Calculated properties

With GGA-PBEsol, we obtain for a bismuth-for-selenium substitution (BiSe) (next to 4 Cd) in Zn2Cd3Se3Te2 [#1] (site fraction 1/9) a calculated HOMO-LUMO gap of 0.000 eV.